Calculated properties

When an N-vacancy–H complex near the interface of h-BN on a single WSe2 layer (1.9 Å into the h-BN from interface 1) is calculated with HSE06+D3(BJ) (remark: one site in one model; a metastable level; includes a wider rearrangement of the stack; its depth differs with its charge; this method missed its lab check), the thermodynamic charge transition level ε(+2/+1) relative to the valence band maximum of monolayer WSe2 is 0.07 eV.

When an O vacancy near the interface of amorphous Al2O3 on monolayer WSe2 (4.9 Å into the amorphous Al2O3 from interface 2, at a site bonded to 3 Al) is calculated with HISS (remark: one site in one model; one charge is only metastable; not converged with the cell's size; a lower structure may be missing; the same calculation in HSE06 missed its lab check), the thermodynamic charge transition level ε(+2/+1) relative to the valence band maximum of monolayer WSe2 is 2.21 eV.

When a W vacancy near the interface of amorphous HfO2 on monolayer WSe2 (3.2 Å into monolayer WSe2 from interface 1, site bonded to 6 Se) is calculated with TASK (remark: one site in one model; a metastable level in HSE06; the carrier is trapped on other atoms nearby; not converged with the cell's size; a broken-symmetry spin state; the same calculation in HSE06 missed its lab check), the thermodynamic charge transition level ε(-3/-4) relative to the valence band maximum of monolayer WSe2 is 0.90 eV.